| Crystal | System | Theory | Remark | Result |
|---|---|---|---|---|
| bare Ru(0001) | C atom (bonded to H and 2 C; one of 2 alike) of intact adsorbed aniline, coverage 0.99 per nm² | PBEsol ΔSCF on r2SCAN+rVV10 geometries | not checked against measurements | core-level C 1s binding-energy shift (relative to C bonded to H and 2 C in gaseous aniline, 1.39 and 1.39 Å from its heavy neighbours, after adding the adsorbate-free surface's work function) -0.22 eV |
| α-cristobalite SiO2(101) with 4.9 single silanols per nm² | C atom (in C8H13HfO; bonded to 3 H and C) of the adsorbed product of the step O-H* + Hf(MeCp)2Me(OMe) → O-Hf(MeCp)Me(OMe)* + MeCpH, coverage 0.61 per nm² | PBEsol ΔSCF on r2SCAN+rVV10 geometries | not checked against measurements; the product may have lower forms | core-level C 1s binding-energy shift (relative to C bonded to 3 H and C in gaseous Hf(MeCp)2Me(OMe)) 0.36 eV |
| hydroxylated (-111) surface of monoclinic HfO2 with 2.3 terminal and 2.3 bridging OH groups per nm² | C atom (bonded to 3 H and Si; one of 3 alike) of intact adsorbed SiMe3(OEt), coverage 0.76 per nm² | PBEsol ΔSCF on r2SCAN+rVV10 geometries | not checked against measurements | core-level C 1s binding-energy shift (relative to C bonded to 3 H and Si in gaseous SiMe3(OEt)) -0.60 eV |